Computed values

Calculations on a sheet of TiVS4 with PBEsol yield a mean NN distance of 2.356 Å, a separation of the outermost nuclei along the surface normal of 2.935 Å, a lattice parameter a of 3.232 Å, a unit cell dimension b of 5.602 Å and a ⟨dNN⟩ (Ti site, 6-fold coordination) of 2.389 Å.
With PET-MAD-S 1.6 (machine-learned potential), we obtain for LiAg2Al in Pm-3m a ΔEf of -0.17 eV atom⁻¹.